Calculated properties

β-Si3N4, P interstitial defect, defect charge +2, spin moment 1 μB, 1×10²⁰ defects per cm³, phonon-electron scattering not included / HSE06 (partly with r2SCAN force constants) + T-matrix and Boltzmann transport (remark: the same calculation in r2SCAN missed its lab check on dopants that give free carriers; the defect's scattering is probably a little low; leaves out scattering by the defect's spin or reorientation; this method makes the pure crystal's conductivity far too high) / mean phonon-defect scattering rate (2 THz): 1.2 ns⁻¹ / mean phonon-defect scattering rate (3 THz): 17 ns⁻¹ / mean phonon-defect scattering rate (4 THz): 90 ns⁻¹ / mean phonon-defect scattering rate (6 THz): 75 ns⁻¹ / mean phonon-defect scattering rate (8 THz): 110 ns⁻¹ / mean phonon-defect scattering rate (12 THz): 100 ns⁻¹
C (Fd-3m, No. 227), Ni at a substitutional site, charge +2, defect conc. 1E20 cm-3, w/o free-carrier scattering / r2SCAN + T-matrix and Boltzmann transport (remark: this method missed its lab check on dopants that give free carriers) / mean phonon-defect scattering rate (4 THz): 1.7 ns⁻¹ / mean phonon-defect scattering rate (6 THz): 42 ns⁻¹ / mean phonon-defect scattering rate (8 THz): 470 ns⁻¹ / mean phonon-defect scattering rate (12 THz): 48 ns⁻¹ / mean phonon-defect scattering rate (16 THz): 89 ns⁻¹ / mean phonon-defect scattering rate (24 THz): 110 ns⁻¹
Si, Te at a substitutional site, neutral, defect concentration 1 × 10²⁰ cm⁻³ / HSE06 (partly with r2SCAN force constants) + T-matrix and Boltzmann transport (remark: the same calculation in r2SCAN missed its lab check; rough, as its electronic state depends on the k-points; the force constants are rough) / mean phonon-defect scattering rate (1 THz): 0.82 ns⁻¹ / mean phonon-defect scattering rate (1.5 THz): 7.2 ns⁻¹ / mean phonon-defect scattering rate (2 THz): 130 ns⁻¹ / mean phonon-defect scattering rate (3 THz): 100 ns⁻¹ / mean phonon-defect scattering rate (4 THz): 130 ns⁻¹ / mean phonon-defect scattering rate (6 THz): 140 ns⁻¹
MgO (Fm-3m), Hf on Mg's site, charge +1, 1 unpaired electron, no free-carrier scattering, 1e20 defects/cm³ / r2SCAN + T-matrix and Boltzmann transport (remark: this method missed its lab check on dopants that give free carriers; the defect's scattering is probably a little low; leaves out scattering by the defect's spin or reorientation) / mean phonon-defect scattering rate (2 THz): 6.8 ns⁻¹ / mean phonon-defect scattering rate (3 THz): 78 ns⁻¹ / mean phonon-defect scattering rate (4 THz): 450 ns⁻¹ / mean phonon-defect scattering rate (6 THz): 160 ns⁻¹ / mean phonon-defect scattering rate (8 THz): 94 ns⁻¹ / mean phonon-defect scattering rate (12 THz): 160 ns⁻¹